Computed values

γ-TeO2 (space group P212121), (010) surface, 10.2 Å film | MS2 (remark: doubtful: it includes the strain energy of another functional's geometry) | surface energy σ: 0.37 J m⁻²
NbWSi4 (space group C2/m), (100) surface, 16.1 Å film | PBE | surface energy σ: 2.08 J m⁻²
NaCl-type TlBr, (110) surface plane, t_film = 13.9 Å | PET-MAD-S 1.6 (machine-learned potential) | surface energy σ: 0.16 J m⁻²
Hf1 O2 (space group Pbca, no. 61), (001) surface plane, t_film = 5.0 Å | r2SCAN | surface energy σ: 1.82 J m⁻²